Calculated properties

## adsorbed AlH(CH₃)Cl on θ-CuAl₂(101) with mixed Al/Cu termination
RPBE//rev-vdW-DF2 results
remark: the same calculation in rev-vdW-DF2 missed its lab check
adsorption energy ΔE_ads (exothermic negative): -0.78 eV
formation energy ΔEf with respect to solid aluminum and gaseous CH₄, HCl and H₂: -0.77 eV

## cleavage of the Si-N bond in Si(NHSiH₃)₂(NH₂)-NH₂ (Si3N4 cluster model) by aqueous HF in the presence of H₃PO₄, associative mechanism, 3 additional explicit waters, preformed etchant complex at 1 mol/L
ωB97M-V/C-PCM//B3LYP-D4 results
remark: this method missed its lab check; the change with temperature is unreliable; ωB97M-V's Si-N barriers are far below those from measured etch rates
log10 k (Eyring, per bond, k in s⁻¹, 80 °C, 1 M preassociated etchant): 6.9
log10 k (Eyring, per bond, k in s⁻¹, 160 °C, 1 M preassociated etchant): 5.9

## trimolybdenum silicide (space group Pm3̄n), Nb incorporated on the Si sublattice (NbSi), Δμi ≤ 0 and vacancy E_f ≥ 0 as the only bounds on the rich limits, no limits from other compounds
PBEsol on r²SCAN geometries results
remark: not checked against measurements
solution energy of Nb under Mo-rich conditions, relative to bulk Nb: 0.95 eV
solution energy of Nb under Si-rich conditions, relative to bulk Nb: 2.43 eV

## an N dangling bond (backed by two Si) near the interface of Si3N4 on GaN(1-100), 1.5 Å into the amorphous Si3N4 from interface 1
hybrid DFT (HSE06) results
remark: one site in one model; this method missed its lab check
A_iso(14N) of the atom with the highest spin population, q = 0: 23.2 MHz

## Pd at the Cu(111)/N-terminated wurtzite AlN(0001̄) coincidence interface, solute coverage 1 atom per 0.72 nm², 13:9 coincidence cell, 13.9° rotation, AlN strained -2.2% and -2.2%
DFT (r2SCAN) results
remark: not checked against measurements; an idealized interface, with no sites tried inside the AlN; the cell's two interfaces act on each other across the thin layer
energy change on moving the solute from a substitutional site in bulk Cu to the most stable segregation site: -0.05 eV

## elementary step H₂* + I* -> HI* + H* on the Si-terminated HfSi(210) surface (axes b < c < a)
optB88-vdW//rev-vdW-DF2 results
remark: not checked against measurements
reaction energy E_rxn, non-interacting separate adsorbates: 1.30 eV

## interfacial As-vacancy–2H complex at the Al₂O₃/GaAs(001) interface with Ga termination, 1.7 Å from interface 1 into the GaAs, whose upper (001) face is cation-terminated and abuts Al₂O₃
hybrid DFT (HSE06) results
remark: one site in one model
total spin moment in charge state +1: 0.00 μ_B

## hafnium–thallium neutral-atom pair in isolation, lowest-lying state found, measured from the free-atom dissociation limit
scalar-relativistic PBE0 results
remark: not checked against measurements
E_int at R = 0.45 Å: 7700.9 eV
E_int at R = 0.5 Å: 5398.4 eV
E_int at R = 0.6 Å: 2753.2 eV
E_int at R = 0.7 Å: 1520.5 eV
E_int at R = 0.8 Å: 878.5 eV
E_int at R = 0.9 Å: 525.9 eV

## niobium (space group Im3̄m), Be diffusing by the vacancy mechanism, on the Nb sublattice, in a pair with one Nb vacancy
DFT (r2SCAN) results
Bader charge of Be in the lowest-energy configuration: -0.20 e
μ(Be) in the lowest-energy state: 0 μ_B
defect-induced volume change upon relaxation, lowest-energy state: -16.6 Å³
shortest Be-Nb distance in the lowest-energy state: 2.76 angstrom

## free-standing slab model of the (101) surface of polar orthorhombic Pmn2_1 HfO₂ containing 6 cation layers, (hkl) on the 3.4 × 5.1 × 3.8 Å cell, H₂O coverage of 2 per 26 Å² in-plane cell on each side, faces designated by the polarization before relaxation
r²SCAN+rVV10 results
remark: not checked against measurements; the film left that phase as it relaxed, and what it became depends on the search
mean cation–O bond length for 4-coordinate O on the positively polarized surface: 2.16 angstrom
average Bader charge of 4-fold coordinated O on the positive polar surface: -1.34 e
avg. OH–cation bond length (OH bound to 1 cation, positive polar face): 1.99 angstrom
average net Bader charge of 1-fold cation-coordinated OH at the positive polar surface: -0.66 e
average bond length of OH coordinated to 2 cations on the positively polarized surface: 2.13 angstrom
Bader charge averaged over OH species bonded to 2 cations at the surface with positive bound charge: -0.67 e

## W replacing Co at the coincidence interface between the Si-terminated (111) face of CoSi₂ and a graphene bilayer, interfacial area of 1.10 nm² per solute, 3:7 surface-cell matching, rotated 10.9°, strains of 0.1% and 0.1% applied to the graphene
rev-vdW-DF2 results
remark: not checked against measurements; an idealized interface, with no sites tried inside the graphene
segregation energy from its most stable form, off the lattice sites beside an empty Co site, in bulk CoSi2 (negative if bound) (most stable site): -0.63 eV

## amorphous In-Ga-Zn-O (In:Ga:Zn = 5:1:6), O atom (bonded to 3 In and 1 Zn; 2.70 Å from the defect) at an O vacancy with one H 2.5 Å away (charge -1; as H on metal; the missing O was bonded to 2 In and 2 Zn; the metals nearest to the vacant site are In at 1.6 Å, In at 1.9 Å, In at 2.5 Å, Zn at 2.5 Å and Zn at 2.8 Å)
DFT (r2SCAN) results
remark: such values missed their lab check; a learned potential made the glass; it may ionize in a larger cell; metals trap two of the electrons, and in HSE06 such forms are almost never as stable as charge +1; includes a lasting rearrangement of the glass
¹⁷O quadrupole coupling C_Q (eQV_zz/h): 3.26 MHz
asymmetry ηQ of the quadrupole coupling tensor: 0.14

## aqueous oxidation of the Si-Si bond of SiH-Si at a corner of a ten-atom cage cut from silicon and capped with H, as on a (111) face (a cluster model of silicon) by peracetic acid with HF, 3 more explicit waters, c(etchant) = 1 mol/L, etchant preassembled, oxidation in multiple steps
ωB97M-V/C-PCM//B3LYP-D4 results
remark: this method missed its lab check; the change with temperature is unreliable
log10 k (Eyring, per bond, k in s⁻¹, 80 °C, 1 M preassociated etchant): -8.7

## Si2N2O (space group Cmc21), Bi on Si's site, in its lowest form at each charge
hybrid DFT (HSE06) results
remark: the supercell may bias an open shell's anisotropy; not checked against measurements
lowest eigenvalue of the elastic dipole tensor in charge state 0 (positive for lattice expansion): 7.1 eV
intermediate eigenvalue of the elastic dipole tensor in charge state 0 (positive for lattice expansion): 10.3 eV
highest principal component of the elastic dipole tensor, P_max (charge state 0, positive for expansion of the host): 21.7 eV

## amorphous In-Ga-Zn-O (In:Ga:Zn = 3:2:1), O atom (bonded to 2 In and 1 Ga; 2.92 Å from the defect) at an O vacancy (charge 0; the missing O was bonded to 2 In and 1 Ga; nearest metals In at 1.5 Å, In at 1.8 Å, Ga at 2.2 Å, In at 3.6 Å and Ga at 3.7 Å)
HSE06 on r²SCAN geometries results
remark: such values missed their lab check; a learned potential made the glass; the structure isn't a minimum in HSE06
¹⁷O quadrupole coupling C_Q (eQV_zz/h): 4.29 MHz

## wurtzite ZnS with Cd on 4.17% of the cation sites, stress-free, one quasi-random Zn46Cd2S48 cell
r²SCAN+rVV10 results
mean Zn charge state from Bader partitioning, positive for electron loss: 0.97 e
mean Cd charge state from Bader partitioning, positive for electron loss: 0.93 e
mean S charge state from Bader partitioning, positive for electron loss: -0.97 e

## a-Ga-Zn-O (cation ratio Ga:Zn = 5:1), Ga atom (bonded to 4 O; 3.93 Å from the defect) at interstitial H (charge -1; as H on metal; nearest metals Zn at 1.6 Å, Ga at 1.8 Å, Ga at 2.7 Å, Ga at 2.8 Å and Ga at 2.8 Å)
DFT (r2SCAN) results
remark: not checked against measurements; a learned potential made the glass; usually not the lowest form at this charge; without the cell's charged background, about 0.2 eV higher per unit of positive charge; with the core hole its sign may differ
Ga 1s binding energy shift in the initial-state approximation, relative to the Ga mean in the pristine film: 0.40 eV
ΔEB(Ga 1s, initial state) with respect to the same site in the defect-free cell: 0.04 eV

## inward diffusion of B at the Si-terminated (101̄1) facet of the hexagonal phase of MoSi₂, B areal density 1.4 nm⁻², initial state: most stable surface site, final state: most stable subsurface site no deeper than 2.15 Å
RPBE + harmonic transition-state theory on rescaled rev-vdW-DF2 geometries and vibrations results
remark: not checked against measurements
common logarithm of the first-order rate constant (s⁻¹) at 200 °C: 0.3
common logarithm of the first-order rate constant (s⁻¹) at 300 °C: 2.5
common logarithm of the first-order rate constant (s⁻¹) at 400 °C: 4.1

## cubic diamond (carbon), complex formed by substitutional Be and substitutional Sn (BeC–SnC), charge +1, spin 1/2, about Cs symmetry, nucleus: C with 3 C at 1.50 to 1.52 Å and 1 Sn at 2.00 Å, with the most spin, mean of 2 alike
r²SCAN on HSE06 geometries results
N↑ − N↓ in the atom's Voronoi cell: 0.161 electrons

## NH/TiN(111) (1 ML, bulk-continuation N sites), O atom (bonded to C and Hf; accepting an H bond from N; one of 4 alike) of intact adsorbed Hf(OMe)4, adsorbed at a surface density of 1.08 × 10¹⁴ per cm²
r²SCAN+rVV10 results
remark: an idealized termination
bond distance R(O–C): 1.40 angstrom
bond distance R(O–Hf): 2.07 angstrom
hydrogen-bond distance to the H of the donor N–H group: 1.75 angstrom
z coordinate relative to the highest non-hydrogen atom of the slab without adsorbate: 2.4 angstrom

## otherwise clean Si(111)-(2×2) with adatoms, reaction F* + H* → HF(g) (recombinative desorption) at an adatom and the nearest rest atom (Ge-F and Ge-H), 1.54 nm² slab cell
HSE06-D3(BJ)//r²SCAN+rVV10 results
remark: not checked against measurements
energy of reaction to the separated products: 1.33 eV
energy of reaction to the adsorbed products (desorption not included): 1.27 eV
desorption energy of the gaseous product: 0.06 eV

## amorphous Si3N4 with 4.3 NH2 and 4.3 NH per nm², etch step (*N)SiF3 + HF(g) + HF(g) → *NH + HF(g) + SiF4(g) (HF breaking the last Si-N back bond, with a second HF as the proton's relay; once the site has reacted with 2 HF), at the Si that starts bonded to F at 1.57, F at 1.58, F at 1.59 and N at 1.68 Å, whose 1.68 Å bond breaks, 1.16 nm² cell
HSE06-D3(BJ)//r²SCAN+rVV10 results
remark: not checked against measurements; one patch of a glass that a learned potential made; one site of one small amorphous model; the reference surface relaxed to a lower form; the surface is metastable, as it has a lower form
reaction energy ΔE at the most favourable site found (isolated reactants to isolated products): -0.67 eV

## hydroxylated α-Al₂O₃(0001) surface with 15.3 bridging OH groups per nm², O atom (in C6H14O3V; bonded to V; accepting an H bond from O) of the adsorbed product of the step O-H* + VO(OiPr)3 → O-VO(OiPr)2* + iPrOH, adsorbed at a surface density of 0.73 × 10¹⁴ per cm²
r²SCAN ΔSCF on r²SCAN+rVV10 geometries results
remark: not checked against measurements; the product may have lower forms
initial-state part of the O 1s shift (relative to O bonded to V in gaseous VO(OiPr)3): -0.22 eV

## isolated Co adatom on Ti(0001) under 1.5% biaxial tensile strain
transition-state theory on RPBE with PBEsol's prefactor results
remark: not checked against measurements; the adatom is metastable, as it's lower once it enters or rearranges the surface; functionals disagree on its spin; the prefactor is assumed, and may be tenfold off
surface exchange rate per path for the adatom at 25 °C: 5.4e-08 s⁻¹
surface exchange rate per path for the adatom at 100 °C: 0.00050 s⁻¹
surface exchange rate per path for the adatom at 250 °C: 17 s⁻¹
surface exchange rate per path for the adatom at 400 °C: 5500 s⁻¹